compound & symmetry & case & functional & electron effective mass [m0] \\
\hline
YInGaN3 & Imm2 & on the lattice of YInAlN3 & DFT (PBE) & 0.11 \\